Simulation summary

- Ga4SbAs3 [P3m1], neutral Sb vacancy, 32-atom cell: r2SCAN+rVV10 (remark: doubtful) net spin moment of the cell 0.425 μB, largest spin moment on one atom 0.050 μB
- GaSe, neutral Ga-on-Se antisite in a sheet, 36-atom cell: r2SCAN net spin moment of the cell 1 μB, largest spin moment on one atom 0.171 μB
- ordered Mg₀.₅Cd₀.₅Te [P3m1, trigonal], Sb substituting for Te (SbTe) (next to 3 Cd and 1 Mg), 1 in 18: PBEsol (remark: doubtful) net spin moment of the cell 0.485 μB, largest spin moment on one atom 0.081 μB
- ordered Si₁.₅Ge₁.₅N₄ [Pm, monoclinic], neutral vacant Si site (VSi) (site 1 of 3), 28-atom cell: r2SCAN+D3(BJ) net spin moment of the cell 4 μB, largest spin moment on one atom 0.750 μB
- In2GaAs2Sb [P3m1], neutral In vacancy (site 4 of 4), 36-atom cell: LDA (remark: doubtful) net spin moment of the cell 0.000 μB, largest spin moment on one atom 0.000 μB
- Mg₅ZnO₆ [C2/m, monoclinic], neutral vacant Mg site (VMg) (site 1 of 3), 24-atom cell: PBEsol net spin moment of the cell 1.999 μB, largest spin moment on one atom 0.235 μB
- ordered Sc₀.₅Ga₀.₅N [R3̄m, rhombohedral], Si substituting for N (SiN), 12.5% Si: PBE (remark: doubtful) net spin moment of the cell 0.093 μB, largest spin moment on one atom 0.014 μB
- MgAl₂S₂Se₂ [R3̄m, rhombohedral], Au substituting for Mg (AuMg), under -2.4% of biaxial strain in the (0001) plane (on the ordered crystal's own axes), 1 in 4: PBE+D3 (remark: doubtful: the moment doesn't fit the electron count, so bands are partly filled on this k-mesh) net spin moment of the cell 0.778 μB, largest spin moment on one atom 0.168 μB
- Ga2AlN3 [P3m1], C substituting for N (site 5 of 6), 16.7% C: PW91 (remark: doubtful) net spin moment of the cell 0.210 μB, largest spin moment on one atom 0.168 μB
- Li2SnN2 [P-3m1], neutral Sn vacancy, 45-atom cell: AM05 net spin moment of the cell 4 μB, largest spin moment on one atom 0.342 μB
- LiGeNbO5 [Pnma], neutral Li-on-Nb antisite, 32-atom cell: PBE net spin moment of the cell 4 μB, largest spin moment on one atom 1.111 μB
- rock-salt rubidium iodide, neutral vacant I site (VI), 32-atom cell: PBE+D3(BJ) (remark: doubtful: the moment doesn't fit the electron count, so bands are partly filled on this k-mesh) net spin moment of the cell 0.856 μB, largest spin moment on one atom 0.134 μB
- delafossite YCuO₂ [R3̄m, rhombohedral], Pb substituting for Cu (PbCu), 1 in 7: PBEsol net spin moment of the cell 1 μB, largest spin moment on one atom 0.061 μB
- ordered Ge₀.₅Si₂.₅N₄ [I4̄, tetragonal], neutral vacant N site (VN) (next to 1 Ge and 2 Si), 28-atom cell: PBEsol net spin moment of the cell 0.999 μB, largest spin moment on one atom 0.160 μB
- LaOBiTe₂ [Cmme, orthorhombic], As substituting for Te (AsTe) (5-fold site), 1 in 12: r2SCAN+D3(BJ)-ATM net spin moment of the cell 1 μB, largest spin moment on one atom 0.365 μB
- willemite-II silicon nitride [I4̄3d, cubic], Al substituting for Si (AlSi), 1 in 24: PBE net spin moment of the cell 0.992 μB, largest spin moment on one atom 0.064 μB
- BiSbTe₃ [R3m, rhombohedral], Ti substituting for Bi (TiBi), 1 in 7: LDA net spin moment of the cell 0.931 μB, largest spin moment on one atom 0.845 μB
- K₃TaO₈ [I4̄2m, tetragonal], Ti substituting for Ta (TiTa), 1 in 4: PBEsol net spin moment of the cell 1 μB, largest spin moment on one atom 0.103 μB
- In2AlP2Sb [P3m1], Sn substituting for In (site 3 of 4), 1 in 12: PBE (remark: doubtful) net spin moment of the cell 0.366 μB, largest spin moment on one atom 0.050 μB
- MgCdPCl [I2₁2₁2₁, orthorhombic], Ge substituting for P (GeP), 1 in 8: PBE net spin moment of the cell 1.004 μB, largest spin moment on one atom 0.271 μB
- Al₆Sb₅As [Pm, monoclinic], neutral vacant Sb site (VSb) (site 2 of 5), 24-atom cell: HSE06 (remark: doubtful) net spin moment of the cell 0.000 μB, largest spin moment on one atom 0.000 μB
- ordered ZnS₀.₅Se₀.₅ [P4̄m2, tetragonal], neutral vacant Zn site (VZn), under -0.8% of biaxial strain in the (001) plane, 32-atom cell: LDA (remark: doubtful: the moment doesn't fit the electron count, so bands are partly filled on this k-mesh) net spin moment of the cell 0.834 μB, largest spin moment on one atom 0.187 μB
- ordered In₀.₅Al₀.₅N [P3m1, trigonal], neutral vacant N site (VN) (next to 1 Al and 3 In), 36-atom cell: PBE (remark: doubtful) net spin moment of the cell 0.386 μB, largest spin moment on one atom 0.011 μB
- GaAlO₃ [Cm, monoclinic], Ti substituting for Al (TiAl) (6-fold site), 1 in 6: PBE+U net spin moment of the cell 1 μB, largest spin moment on one atom 0.886 μB